Sn4B2O11 in P2 was studied in DFT (r2SCAN), where its G-modulus equals 67 GPa and its elastic modulus equals 177 GPa.
Within DFT (r2SCAN), Ag2Sb2O7 in Fd-3m is found to have an E_form of -1.0 eV/atom.